Ti3MoSe6 in R-3 / SevenNet-l3i5 (machine-learned potential) / formation enthalpy: -1.0 eV per atom
SrTiV2O8 in P-3m1, +3.6% equibiaxial strain in (11-20) / HSE06 / computed minimum vertical band gap: 3.692 eV / total energy per atom referenced to zero strain: 13.88 meV/atom / ⟨σ∥⟩ (tension positive): 4.282 GPa
BaAuSn in P-6m2 / SG4 / volume: 29 Å³ per atom
TaPtSe2Te2, sheet / LDA (VWN) / density of states N(E) averaged over approximately EF ± 0.2 eV: 0.556 states/eV per atom
Ba2FeNbO6 in P4/mmm, relaxed from the Cm phase / r²SCAN / mass per unit volume: 6.417 g cm⁻³ / average distance from each atom to its closest neighbor: 2.149 Å / lattice parameter a: 4.032 Å / lattice parameter c: 8.266 Å / smallest separation between any iron atom and another atom: 2.016 Å
Ti2Zn3Rh3 in R-3m / r²SCAN / lattice parameter a: 5.529 Å / lattice parameter c: 12.83 Å / mass per unit volume: 8.808 g cm⁻³ / average distance from each atom to its closest neighbor: 2.668 Å
YPdAl5 in P4/mmm, uniaxial strain ε = -0.5% along [100] / HISS+SOC / volume: 18 Å³ per atom
Lu2Se3 in R-3 / r²SCAN / conduction-band effective mass: 0.63 mₑ
In6GaN7 in R3 / N12 / computed bandgap energy: 0.0 eV
In2Al3AsP4 in R3m, -1.6% equibiaxial strain in (0001) / HSE06 / lattice parameter a: 3.949 Å / lattice parameter c: 49.82 Å / mass per unit volume: 3.772 g cm⁻³ / average distance from each atom to its closest neighbor: 2.411 Å / shortest In–neighbor distance in the first coordination shell: 2.485 Å / maximum distance from In to its first-shell neighbors: 2.551 Å
TaRh3Co3Al in Amm2, [001], [010] shear strain component = +1.5% / TM / density of states N(E) averaged over approximately EF ± 0.2 eV: 0.858 states/eV per atom
Ni4AgSe8 in F-43m / r²SCAN (remark: doubtful: the cells may be in different spin or electronic states, so their differences needn't come from the stated change) / formation enthalpy: -0.3 eV per atom